Computed values

tungsten silicide (WSi2) (I4/mmm), vacancy-mediated migration of Fe, W sublattice, paired with V_W, rich limits at the elemental references or the onset of spontaneous vacancy formation, other compounds not considered | optB86b-vdW on r²SCAN geometries (remark: the same calculation in r2SCAN missed its lab check; may not be converged with the cell's size; an upper bound; diffusion in real samples may be far faster) | W-rich activation energy for diffusion via equilibrium vacancies 9.29 eV | Si-rich activation energy for diffusion via equilibrium vacancies 8.37 eV
gaseous YH(NEtMe)2, name: bis(ethylmethylamido)hydridoyttrium | binary-encounter-Bethe (BEB) theory on G0W0 levels//ωB97X-D3(BJ) (remark: not checked against measurements) | electron-impact TICS at 50 eV 28.1 Å² | electron-impact TICS at 70 eV 29.3 Å² | electron-impact TICS at 100 eV 28.2 Å² | electron-impact TICS at 200 eV 22.1 Å² | electron-impact TICS at 500 eV 12.8 Å² | electron-impact TICS at 1000 eV 7.72 Å²